DFT results

Ni3As2 (Imm2) was studied in r2SCAN+rVV10, where its ΔEf equals -0.20 eV atom⁻¹.
Within r2SCAN+rVV10, K3SmSb2 (Ibam) is found to have a ΔEf of -0.79 eV atom⁻¹.
Within r2SCAN, AuGaZrO4 (C2/m) is found to have a ΔEf of -2.27 eV atom⁻¹.
Within r2SCAN+U, VMo2O6 (P42/mnm) is found to have a ΔEf of -2.18 eV atom⁻¹.